Computed values

* RuCu3 in I4/mmm: DFT (r2SCAN) resistivity times mean free path, ρλ (in the basal plane) 11.75 10⁻¹⁶ Ω m², resistivity times mean free path, ρλ (along c) 10.46 10⁻¹⁶ Ω m²
* CaZn2Si in R-3m: DFT (r2SCAN) resistivity times mean free path, ρλ (in the basal plane) 12.51 10⁻¹⁶ Ω m², resistivity times mean free path, ρλ (along c) 15.56 10⁻¹⁶ Ω m²
* platinum, +3% strain along [001], no Poisson relaxation: DFT (r2SCAN) resistivity times mean free path, ρλ (in the basal plane) 3.700 10⁻¹⁶ Ω m², resistivity times mean free path, ρλ (along c) 3.756 10⁻¹⁶ Ω m², energy relative to the unstrained cell 13.68 meV/atom, uniaxial stress, positive in tension 9.156 GPa
* Au in Fm-3m, +1.5% biaxial strain in the (111) plane: N12 resistivity times mean free path, ρλ (in the basal plane) 8.594 10⁻¹⁶ Ω m², resistivity times mean free path, ρλ (along c) 8.484 10⁻¹⁶ Ω m², mean in-plane stress, positive in tension 1.822 GPa
* trigonal Rh-Ir compound RhIr in P-3m1, No. 164: DFT (r2SCAN) resistivity times mean free path, ρλ (in the basal plane) 4.644 10⁻¹⁶ Ω m², resistivity times mean free path, ρλ (along c) 2.883 10⁻¹⁶ Ω m²
* Hf4CoSi in I422: DFT-PBEsol resistivity times mean free path, ρλ (in the basal plane) 28.01 10⁻¹⁶ Ω m², resistivity times mean free path, ρλ (along c) 9.389 10⁻¹⁶ Ω m², Poisson's ratio (Hill average) 0.370, longitudinal speed of sound in a polycrystal 3.961 km/s, transverse speed of sound in a polycrystal 1.802 km/s, elastic Debye temperature 232.2 K
* MoAs in P-6m2, -3% uniaxial strain along [0001], other dimensions held: rMS-RPBEl resistivity times mean free path, ρλ (in the basal plane) 13.37 10⁻¹⁶ Ω m², resistivity times mean free path, ρλ (along c) 10.24 10⁻¹⁶ Ω m², energy relative to the unstrained cell 20.07 meV/atom, uniaxial stress, positive in tension -13.65 GPa
* Zr4IrGa in I422: DFT-PBEsol resistivity times mean free path, ρλ (in the basal plane) 34.43 10⁻¹⁶ Ω m², resistivity times mean free path, ρλ (along c) 9.236 10⁻¹⁶ Ω m², Poisson's ratio (Hill average) 0.367, longitudinal speed of sound in a polycrystal 4.596 km/s, transverse speed of sound in a polycrystal 2.106 km/s, elastic Debye temperature 262.8 K
* body-centered cubic potassium, ε_biax = -2% in the (001) plane: DFT-PBEsol resistivity times mean free path, ρλ (in the basal plane) 21.69 10⁻¹⁶ Ω m², resistivity times mean free path, ρλ (along c) 21.64 10⁻¹⁶ Ω m², energy relative to the unstrained cell 0.602 meV/atom, mean in-plane stress, positive in tension -0.047 GPa
* tetragonal Mo-Rh-Zn compound MoRh2Zn in I4/mmm, No. 139: DFT (r2SCAN) resistivity times mean free path, ρλ (in the basal plane) 14.09 10⁻¹⁶ Ω m², resistivity times mean free path, ρλ (along c) 12.60 10⁻¹⁶ Ω m²
* tetragonal Sr-Zr-Ag compound SrZrAg2 in P4/mmm, No. 123: DFT (r2SCAN) resistivity times mean free path, ρλ (in the basal plane) 10.24 10⁻¹⁶ Ω m², resistivity times mean free path, ρλ (along c) 42.38 10⁻¹⁶ Ω m²
* hexagonal Sr-Ru-Ga compound SrRu2Ga3 in P6/mmm, No. 191: DFT-PBEsol (remark: doubtful: two programs disagree under PBEsol) resistivity times mean free path, ρλ (in the basal plane) 26.07 10⁻¹⁶ Ω m²
* tetragonal Ag-Sn compound Ag3Sn in I4/mmm, No. 139: DFT (r2SCAN) resistivity times mean free path, ρλ (in the basal plane) 10.75 10⁻¹⁶ Ω m², resistivity times mean free path, ρλ (along c) 12.13 10⁻¹⁶ Ω m²
* tetragonal LaZnGe2Si in I4mm, No. 107: DFT-PBEsol resistivity times mean free path, ρλ (in the basal plane) 9.639 10⁻¹⁶ Ω m², resistivity times mean free path, ρλ (along c) 49.59 10⁻¹⁶ Ω m², Poisson's ratio (Hill average) 0.393, longitudinal speed of sound in a polycrystal 4.085 km/s, transverse speed of sound in a polycrystal 1.718 km/s, elastic Debye temperature 214.4 K
* tetragonal Y-Zn-Ga compound Y2ZnGa in P4/mmm, No. 123: DFT (r2SCAN) resistivity times mean free path, ρλ (in the basal plane) 16.10 10⁻¹⁶ Ω m², resistivity times mean free path, ρλ (along c) 23.45 10⁻¹⁶ Ω m²
* BaNi3Li2 in P6/mmm, on the lattice of BaNi3Zn2: DFT (r2SCAN) resistivity times mean free path, ρλ (in the basal plane) 17.95 10⁻¹⁶ Ω m², resistivity times mean free path, ρλ (along c) 47.15 10⁻¹⁶ Ω m²